First-principles data

rev-vdW-DF2//r2SCAN+rVV10 predicts that a neutral B atom on Ge's site in unpassivated, adsorbate-free Ge(001) surface, 2×1 (1.28 nm² cell) (remark: r2SCAN+rVV10 missed its lab check; includes a rearrangement of the surface) has a second-layer (first subsurface layer) segregation energy, referenced to the ninth layer, negative if favourable of 0.27 eV.
RPBE//r2SCAN+rVV10 predicts that a neutral Al atom on Si's site in clean Si(001)-2×1, with its top layer of Sb (2.36 nm² cell) (remark: r2SCAN+rVV10 missed its lab check) has a second-layer (first subsurface layer) segregation energy, referenced to the ninth layer, negative if favourable of -0.54 eV, a segregation energy from the ninth to the third atomic layer (between the dimer rows), negative if favourable of -0.36 eV, an E_seg(9→4), inter-row site, negative = favourable of -0.23 eV, a segregation energy to the 4th atomic layer from the 9th, under a dimer row (negative = energetically favored) of 0.12 eV and a segregation energy from layer 9 to layer 6, negative if favorable of -0.02 eV.
HSE06-D3(BJ)//r2SCAN+rVV10 gives a neutral Sb atom on Si's site in clean Sb-terminated Si(001)-(2×1) (2.36 nm² cell) (remark: r2SCAN+rVV10 missed its lab check; its electronic state is in doubt) a second-layer (first subsurface layer) segregation energy, referenced to the ninth layer, negative if favourable of -0.17 eV, a segregation energy from the ninth to the third atomic layer (between the dimer rows), negative if favourable of -0.02 eV, an E_seg(9→4), inter-row site, negative = favourable of -0.05 eV, a segregation energy to the 4th atomic layer from the 9th, under a dimer row (negative = energetically favored) of 0.09 eV and a segregation energy from layer 9 to layer 6, negative if favorable of -0.01 eV.
rev-vdW-DF2//r2SCAN+rVV10 gives a neutral P atom on Si's site in clean Si(001)-2×1, with its top layer of P (2.36 nm² cell) (remark: r2SCAN+rVV10 missed its lab check) a second-layer (first subsurface layer) segregation energy, referenced to the ninth layer, negative if favourable of 0.27 eV, a segregation energy from the ninth to the third atomic layer (between the dimer rows), negative if favourable of 0.27 eV, a ΔE(9→3) under a dimer row, negative when favorable of -0.36 eV, an E_seg(9→4), inter-row site, negative = favourable of 0.19 eV, a segregation energy to the 4th atomic layer from the 9th, under a dimer row (negative = energetically favored) of -0.19 eV and a segregation energy from layer 9 to layer 6, negative if favorable of 0.02 eV.